Q: What does r2SCAN meta-GGA give for monoclinic K2Li4LaAcAs4 [C2/m]?
A: The ΔHf is -1.09 eV atom⁻¹.

Task: estimate the vdW-DF-cx result for tetragonal Al3P2As [I-4m2] (remark: doubtful: it includes the strain energy of another functional's geometry).
Answer: ΔHf -0.56 eV atom⁻¹

Q: What does r²SCAN+rVV10 give for trigonal HfMn2S6 [P-3m1]?
A: The ΔHf is -1.19 eV atom⁻¹.

Task: estimate the OFR2 result for orthorhombic Ca2MgBiAs [Cmc21].
Answer: ΔHf -0.96 eV atom⁻¹

Task: estimate the DFT (PBEsol) result for tetragonal LaLuScAg3 [I4/mmm].
Answer: ΔHf -0.28 eV atom⁻¹

Task: estimate the HSE06 hybrid DFT result for trigonal Ba2SeH2 [P-3m1].
Answer: ΔHf -1.24 eV atom⁻¹

Task: estimate the DFT-LDA result for hexagonal Cu6InAl [P-6m2] (remark: doubtful: it includes the strain energy of another functional's geometry).
Answer: ΔHf -0.09 eV atom⁻¹

Task: estimate the HSE06 hybrid DFT result for Cu5InGe [P4/mmm] (remark: doubtful: it includes the strain energy of another functional's geometry).
Answer: ΔHf 0.04 eV atom⁻¹

Q: What does r²SCAN+rVV10 give for tetragonal SrRhZn [P4/nmm]?
A: The ΔHf is -0.32 eV atom⁻¹.

Task: estimate the DFT (PBEsol) result for orthorhombic Ag5Zn [Pmmm].
Answer: ΔHf -0.02 eV atom⁻¹

Q: What does MS2 give for trigonal GaSiO3 [P-31m] (remark: doubtful: it includes the strain energy of another functional's geometry)?
A: The ΔHf is -2.22 eV atom⁻¹.

Task: estimate the PET-OMat-S (machine-learned potential) result for trigonal NbTa3CN3 [P3m1].
Answer: ΔHf -0.99 eV atom⁻¹

Q: What does DFT (PBEsol) give for monoclinic SbFeO3 [Pm] (remark: not the ground state)?
A: The ΔHf is -1.18 eV atom⁻¹.

Task: estimate the RPA@r²SCAN result for CuAgGaBO4 [I-4].
Answer: ΔHf -1.52 eV atom⁻¹

Q: What does r²SCAN+D3(BJ) give for Al3InO4Cl4 [Fmm2]?
A: The ΔHf is -2.39 eV atom⁻¹.

Q: What does vdW-DF-C09 give for monoclinic In4NAs3 [Cm]?
A: The ΔHf is -0.09 eV atom⁻¹.

Q: What does vdW-DF-cx give for rhombohedral Al7P4Sb3 [R3m] (remark: doubtful: it includes the strain energy of another functional's geometry)?
A: The ΔHf is -0.32 eV atom⁻¹.

Q: What does r2SCAN meta-GGA give for trigonal Co2AlSi2 [P-3m1]?
A: The ΔHf is -0.48 eV atom⁻¹.

Q: What does HSE06 hybrid DFT give for PdPtTe10 [P-1]?
A: The ΔHf is -0.15 eV atom⁻¹.

Task: estimate the OFR2 result for orthorhombic Zr2CdN [Cmcm].
Answer: ΔHf -1.12 eV atom⁻¹

Q: What does r2SCAN meta-GGA give for Hf8CuRuRh2 [I4/mmm]?
A: The ΔHf is -0.48 eV atom⁻¹.

Q: What does PBEsol+D3 give for rhombohedral Al2TeSe [R3m]?
A: The ΔHf is -0.47 eV atom⁻¹.

Task: estimate the TM result for tetragonal YPtAu2 [P4/mmm].
Answer: ΔHf -0.61 eV atom⁻¹

Task: estimate the MACE-MPA-0 (machine-learned potential) result for orthorhombic MgNi5 [Cmmm].
Answer: ΔHf -0.04 eV atom⁻¹